Calculated properties

AlSeO4F [P-1, No. 2], neutral vacant F site, 28-atom supercell, elemental reference states by PBEsol (remark: doubtful: the cell, or its vacuum, may be too small for this result) → E_f 5.32 eV
Ba3YHf2O9 [P-3m1, No. 164] by HSE06 → density of states within about 0.4 eV of the Fermi energy 0.517 states/eV per atom